Computed values

Within r2SCAN, a Ga atom (bonded to 4 O at 1.82 to 1.88 Å) in amorphous InGaZnO4 (defect-free, quenched sample 3) (remark: such values missed their lab check; a learned potential made the glass; the sign means little, as η is near 1) is found to have a quadrupole coupling C_Q of ⁷¹Ga of 10.0 MHz and a field-gradient asymmetry η of 0.98.